We ran r²SCAN on Zr4CoGe3 (space group Pm) and found that its V/N is 18.4 Å^3/atom.
We ran r²SCAN on monoclinic In₂Ca₃N₄ (space group C2/c) and found that its V/N is 15.7 Å^3/atom.